DFT results

| Compound | Symmetry | Method | Volume [Å³/atom] |
|---|---|---|---|
| Co$_3$WLi$_2$O$_8$ | Cc, No. 9 | PBE+U | 10.6 |